- HfN4Sc4 (#166), neutral Va_N (next to 3 Hf and 3 Sc), 36-atom cell: r2SCAN+SOC mean density of states in a window of roughly ±0.4 eV centred on EF 0.355 states/eV per atom
- Ge2Mg2S3Te3 (#8): PBEsol mean density of states in a window of roughly ±0.4 eV centred on EF 0.272 states/eV per atom
- B2In3Rh6Sn2 (#189), neutral In_Rh, 26-atom cell: r²SCAN mean density of states in a window of roughly ±0.4 eV centred on EF 0.280 states/eV per atom
- In2NZr4 (#141): r2SCAN+D3(BJ)-ATM+SOC mean density of states in a window of roughly ±0.4 eV centred on EF 0.569 states/eV per atom
- CeCrS3 (#62): r²SCAN mean density of states in a window of roughly ±0.4 eV centred on EF 0.594 states/eV per atom, spin polarisation in the vicinity of the Fermi level 85.78 %, maximum local spin moment 2.975 μ_B
- CHf4N5Zr2 (#12): HSE06 mean density of states in a window of roughly ±0.4 eV centred on EF 0.224 states/eV per atom
- C5Hf2MoZr2 (#160), neutral Hf_Zr (site 1 of 2), 30-atom cell: HSE06 (remark: doubtful: the cells may differ in a second way, such as a distortion that only some of them made, so their differences needn't come from the stated change) mean density of states in a window of roughly ±0.4 eV centred on EF 0.129 states/eV per atom
- Zr5Te6 (P-3m1): HSE12 mean density of states in a window of roughly ±0.4 eV centred on EF 0.365 states/eV per atom
- La3SSe2 (#164), neutral Va_S, 24-atom cell: PBEsol mean density of states in a window of roughly ±0.4 eV centred on EF 0.625 states/eV per atom
- AgInSn (#216), Ga_In, 1 in 8: HSE06 (remark: doubtful) mean density of states in a window of roughly ±0.4 eV centred on EF 0.279 states/eV per atom
- Al6IrLa (#123): r²SCAN mean density of states in a window of roughly ±0.4 eV centred on EF 0.308 states/eV per atom
- As3Ga2In4Sb3 (#6), neutral Sb_As (site 3 of 3), 24-atom cell: HSE06 mean density of states in a window of roughly ±0.4 eV centred on EF 0.039 states/eV per atom
- SrRuO3 (I4/mcm), Ge substituting for O (6-fold site), 1 in 24: r²SCAN mean density of states in a window of roughly ±0.4 eV centred on EF 0.275 states/eV per atom, spin polarisation in the vicinity of the Fermi level -77.44 %, cell spin magnetic moment 14.05 μ_B, maximum local spin moment 1.282 μ_B
- LaZrSi (P4/nmm): optPBE-vdW mean density of states in a window of roughly ±0.4 eV centred on EF 1.210 states/eV per atom
- Mo3NbS7Se (#6), Cr_Mo (next to 6 S), 1 in 6: vdW-DF-cx mean density of states in a window of roughly ±0.4 eV centred on EF 0.315 states/eV per atom, spin polarisation in the vicinity of the Fermi level -10.06 %, cell spin magnetic moment 0.540 μ_B, maximum local spin moment 0.582 μ_B
- KOsOCl4 (P-1): GAM mean density of states in a window of roughly ±0.4 eV centred on EF 0.511 states/eV per atom, spin polarisation in the vicinity of the Fermi level -37.94 %, maximum local spin moment 0.619 μ_B